First-principles data

formula; symmetry; system; theory; remark; result
Ag3Cu; P4/mmm; -; DFT-LDA; -; density of states within about 0.2 eV of the Fermi level 0.283 states/eV per atom
NiAs-type SnCu; -; -; rev-vdW-DF2; -; "density of states within about 0.2 eV of the Fermi level 0.337 states/eV per atom; mean Fermi velocity 11.59 10⁵ m/s"
cubic CdRh2Al; Fm-3m, #225; lattice fixed to that of CdRh2In; HISS; -; "density of states within about 0.2 eV of the Fermi level 0.267 states/eV per atom; mean Fermi velocity 8.710 10⁵ m/s"
tetragonal Pt5Au; P4/mmm, #123; at p = 15 GPa; WC; -; density of states within about 0.2 eV of the Fermi level 1.420 states/eV per atom
trigonal Y2ZrAg3; P-3m1, #164; lattice fixed to that of Y2ZrRh3; r2SCAN meta-GGA; -; "density of states within about 0.2 eV of the Fermi level 0.957 states/eV per atom; Drude plasma energy (mean over directions) 4.473 eV; Drude plasma energy (in the basal plane) 4.563 eV; Drude plasma energy (along c) 4.290 eV; resistivity times mean free path, ρλ (mean over directions) 10.40 10⁻¹⁶ Ω m²; resistivity times mean free path, ρλ (in the basal plane) 10.20 10⁻¹⁶ Ω m²"
trigonal ordered Sn0.5Ge1.5C; P3m1, #156; -; WC; -; density of states within about 0.2 eV of the Fermi level 0.128 states/eV per atom
LaPdAu2; R3m; -; r2SCAN+D3(BJ)-ATM; -; "density of states within about 0.2 eV of the Fermi level 0.398 states/eV per atom; mean Fermi velocity 5.415 10⁵ m/s"
tetragonal Mg3PdZn2; P4/mmm, #123; -; r2SCAN+D3(BJ)+SOC; -; density of states within about 0.2 eV of the Fermi level 0.258 states/eV per atom
C15 ZrCo2; Fd-3m; -; DFT-LDA; -; density of states within about 0.2 eV of the Fermi level 1.260 states/eV per atom
Lu4CS3; I4/mmm; on the lattice of Sc4CS3; r2SCAN meta-GGA; -; density of states within about 0.2 eV of the Fermi level 0.241 states/eV per atom
tetragonal BaPt2Au4; I4/mmm, #139; -; HSE03; -; density of states within about 0.2 eV of the Fermi level 0.341 states/eV per atom
tetragonal BSi2Bi; I-42d, #122; -; optB86b-vdW; -; density of states within about 0.2 eV of the Fermi level 0.145 states/eV per atom
orthorhombic Y2Ir2In; Immm, #71; +3% isotropic strain within the (100) plane; HSE06 hybrid DFT; -; "density of states within about 0.2 eV of the Fermi level 0.456 states/eV per atom; energy relative to the unstrained cell 17.79 meV/atom; mean in-plane stress, positive in tension 4.216 GPa"
Hf2V3Pt; R-3m; +1.5% uniaxial strain along [0001]; HSE06 hybrid DFT; -; "density of states within about 0.2 eV of the Fermi level 0.584 states/eV per atom; energy relative to the unstrained cell 2.761 meV/atom; uniaxial stress, positive in tension 3.736 GPa"
BaZnSn; C2/m; -; optB88-vdW; -; density of states within about 0.2 eV of the Fermi level 0.167 states/eV per atom
orthorhombic SrPAs; Cmcm, #63; -; optB86b-vdW; doubtful; density of states within about 0.2 eV of the Fermi level 0.292 states/eV per atom